Computed values

Compound & Symmetry & Case & Theory & Result \\
\hline
Ti5Si4 & P4_12_12 & As_Si center (site 2 of 2), 1 of 16 replaced & DFT-PBEsol & N(E) within ~0.4 eV of EF 0.601 states/eV per atom \\
Ge2Si3C3 & Pm & Al_C center (site 1 of 3), 1 of 12 replaced & DFT-PBEsol & N(E) within ~0.4 eV of EF 0.143 states/eV per atom \\
Co6HfZr2Si6 & I4/mmm & Bi_Si center (site 1 of 3), doped with 8.33% bismuth & DFT-PBEsol & N(E) within ~0.4 eV of EF 0.615 states/eV per atom \\
NbRh & Pmma & Au_Rh center (site 1 of 2), 1 of 12 replaced & MS0 & N(E) within ~0.4 eV of EF 0.815 states/eV per atom \\
Ti2Si3 & Fmmm & neutral Si vacancy (site 1 of 2), 30-atom cell & DFT (LDA) & N(E) within ~0.4 eV of EF 0.522 states/eV per atom \\
TiW5PtAl & Pmm2 & - & DFT (r2SCAN) & N(E) within ~0.4 eV of EF 0.832 states/eV per atom; GH 110.9 GPa; E_VRH 291.8 GPa; ν_VRH 0.316; longitudinal acoustic velocity (polycrystalline average) 5.096 km/s; transverse acoustic velocity vT in polycrystalline form 2.644 km/s \\
BaRh3Ge2 & P6/mmm & - & TPSS & N(E) within ~0.4 eV of EF 0.358 states/eV per atom \\
MgV6P4 & P-6m2 & - & hybrid DFT (HSE06) & N(E) within ~0.4 eV of EF 0.550 states/eV per atom \\
La2Rh3Zn & R-3m & In_Zn center, 1 of 4 replaced & hybrid DFT (HSE06) & N(E) within ~0.4 eV of EF 0.355 states/eV per atom \\
HfZr12Zn3 & P4/mmm & neutral Zr vacancy (site 2 of 5), 32-atom cell & DFT-PBEsol & N(E) within ~0.4 eV of EF 1.052 states/eV per atom \\
HfZrCS & P-6m2 & Ge substituting for C, 1 in 8 & r2SCAN+SOC & N(E) within ~0.4 eV of EF 0.229 states/eV per atom \\
MoSi2-type Cr2Al & - & Zr_Al center, 1 of 9 replaced & DFT-PBEsol & N(E) within ~0.4 eV of EF 0.795 states/eV per atom \\
Ba2As & Pnma & - & DFT (LDA) & N(E) within ~0.4 eV of EF 0.832 states/eV per atom \\
Pt6Te7I & Cm & close pair & DFT (r2SCAN) & N(E) within ~0.4 eV of EF 0.340 states/eV per atom \\
WMo5N6 & R32 & V_Mo^{0} center (site 3 of 3), calculated in a cell of 48 atoms & HISS & N(E) within ~0.4 eV of EF 0.399 states/eV per atom \\
Ti4Mo3Al9 & P4/mmm & V_Ti^{0} center (site 3 of 3), calculated in a cell of 32 atoms & DFT (r2SCAN) & N(E) within ~0.4 eV of EF 0.577 states/eV per atom \\
hexagonal tantalum diboride & - & Ti_Ta center, 1 of 8 replaced & LAK & N(E) within ~0.4 eV of EF 0.290 states/eV per atom \\
Hf2Pt2Se5Te3 & Pm & F_i^{0} center, calculated in a cell of 24 atoms & HSEsol & N(E) within ~0.4 eV of EF 0.147 states/eV per atom \\
La2RhSe & R-3m & Cl_Se center, 1 of 7 replaced & DFT (r2SCAN) & N(E) within ~0.4 eV of EF 0.524 states/eV per atom \\
Cu & Fm-3m & Co substituting for Cu, 12.5% Co & LDA+SOC & N(E) within ~0.4 eV of EF 0.776 states/eV per atom; total spin magnetic moment of the cell 0.724 Bohr magnetons; largest local magnetic moment (spin contribution) 0.747 Bohr magnetons; largest single-atom μ_orb (magnitude) 0.095 Bohr magnetons \\
CoPt6Sn & P4/mmm & V_Pt^{0} center (next to 2 Co, 8 Pt and 2 Sn), calculated in a cell of 32 atoms & r2SCAN+rVV10 & N(E) within ~0.4 eV of EF 0.658 states/eV per atom; spin polarisation of the electronic states near the Fermi level -1.20 %; largest local magnetic moment (spin contribution) 2.431 Bohr magnetons \\
HfTa3C4 & Cmmm & - & hybrid DFT (HSE06) & N(E) within ~0.4 eV of EF 0.241 states/eV per atom \\
Y6Li2Cu10Sn3Ge9 & P2 & large pair separation & r2SCAN+D3(BJ)-ATM & N(E) within ~0.4 eV of EF 0.304 states/eV per atom; energy change ΔE on forming the pair from isolated defects -0.074 eV \\
NbRhCoGa & I-4m2 & - & DFT-PBEsol & N(E) within ~0.4 eV of EF 0.591 states/eV per atom; GH 69.84 GPa; E_VRH 190.1 GPa; elastic modulus C11 267.8 GPa; elastic modulus C12 219.8 GPa; elastic modulus C13 185.4 GPa \\